First-principles data

PBEsol run on PdFe2Ru (P4/mmm) (remark: not the ground state) finished: net spin moment = 1.7 μB per atom
BLYP run on Pt5NiFe2 (I4/mmm) finished: net spin moment = 1.1 μB per atom
HSE06 run on ScLa2FeO6 (R-3) (remark: not the ground state) finished: net spin moment = 0.3 μB per atom
revPBE run on Sr2SbVO6 (Pm) finished: net spin moment = 0.1 μB per atom
WC run on Pd6CoMn (P4/mmm) finished: net spin moment = 1.0 μB per atom
LDA run on Mn5CaS6 (C2/m) (remark: not the ground state) finished: net spin moment = 1.9 μB per atom
PBEsol run on Fe4CoPt5 (P4/mmm), (110) surface, 3.8 Å film finished: net spin moment = 1.7 μB per atom
LDA run on VLi6Br2Cl6 (Fm-3m) finished: net spin moment = 0.2 μB per atom